First-principles data

V_O+H complex in a-InMgO with In:Mg = 5:1 by HISS (remark: a learned potential made the glass; not checked against measurements) => σ_sites of the minimum single-hop barrier for H moving from a metal to a hydroxyl, q = +1 0.14 eV